Computed values

| formula | symmetry | theory | B_0 [GPa] |
|---|---|---|---|
| Sc2HfGe2 | P4/mbm | PBEsol | 102 |
| SrMg2InSn | I4mm | PBEsol | 41 |
| HfTiW2As4 | Cm, no. 8 | PET-OMAD-S (machine-learned potential) | 147 |
| Y2Cu2Te | P-6m2, no. 187 | HISS | 71 |
| SrCa2Zn2Si2 | R-3m, no. 166 | MACE-MPA-0 (machine-learned potential) | 37 |
| TaV2Ge6 | C222, no. 21 | PBEsol | 155 |
| Ag4AlGa3S8 | C2, no. 5 | PET-OMAD-S (machine-learned potential) | 69 |
| ScSbTe3 | Pnma, no. 62 | PET-OMat-S (machine-learned potential) | 20 |
| TaNbPt4Al10 | Cmmm, no. 65 | PET-OMat-S (machine-learned potential) | 137 |
| Ba2SnO4 (barium orthostannate) | Ama2, no. 40 | SevenNet-0 (machine-learned potential) | 51 |
| VZn2CdGa3 | C2/m, no. 12 | HSEsol | 104 |
| Ti7WO16 | P1, no. 1 | SevenNet-0 (machine-learned potential) | 159 |
| Fe2PtB2 | P4/mbm | r2SCAN | 221 |
| La5ZnPb3 | P63/mcm | SevenNet-0 (machine-learned potential) | 43 |
| HgZn3STe3 | P3m1, no. 156 | Stillinger-Weber (force field) | 64 |
| Sn2SeSO10 | C2, no. 5 | MACE-MPA-0 (machine-learned potential) | 56 |
| Ca3Ag6SnSi5 | Fmm2, no. 42 | PET-MAD-S 1.6 (machine-learned potential) | 75 |
| LaInZnTe3 | P21/m | r2SCAN | 20 |
| Y3PbC | Pm-3m, no. 221 | PET-MAD-S 1.6 (machine-learned potential) | 81 |
| CsKTl2Se4 | I422 | PET-MAD-S 1.6 (machine-learned potential) | 21 |
| Sr2Au3Ag | Cm, no. 8 | MACE-MPA-0 (machine-learned potential) | 43 |
| Cu5AgAl9 | C2 | EAM (force field) | 105 |
| NiV2F12 | P-1 | rVV10 | 24 |
| W5MoAl2 | P-4m2 | PET-OMat-S (machine-learned potential) | 239 |